Calculated properties

[r2SCAN] ordered SiSe0.75S0.25(110) slab [Pmn2_1, no. 31] (remark: perhaps lowered by a distortion): surface energy per unit area = 0.1 J m⁻²
[PBEsol] Ti3N2 [R-3c], (01-12) surface: surface energy per unit area = 2.4 J m⁻²
[r2SCAN] Cu5 Ga9 Se16(113) slab [P-4m2, no. 115]: surface energy per unit area = 0.5 J m⁻²
[r2SCAN] Mg2ZnSeS2 [Cmc21], (100) surface: surface energy per unit area = 0.5 J m⁻²
[r2SCAN] BaGaN [C2/m], (001) surface: surface energy per unit area = 0.9 J m⁻²
[r2SCAN+D4] Nb2 Te1(001) slab [P4/nmm, no. 129]: surface energy per unit area = 0.2 J m⁻²
[r2SCAN+rVV10] Ho3 Se2 Sn1(010) slab [Immm, no. 71]: surface energy per unit area = 0.8 J m⁻²
[r2SCAN] B1 Ga1 O3(01-12) slab [P3_121, no. 152]: surface energy per unit area = 0.7 J m⁻²
[r2SCAN] Sc5Se4 [I4/m], (210) surface: surface energy per unit area = 0.6 J m⁻²
[r2SCAN] Os2Zn2B [Cmcm], (021) surface: surface energy per unit area = 1.5 J m⁻²
[r2SCAN] Sc2VIr5B2 [P4/mbm], (100) surface: surface energy per unit area = 2.6 J m⁻²
[r2SCAN] Cu4 Li1 Zr1(331) slab [F-43m, no. 216]: surface energy per unit area = 1.7 J m⁻²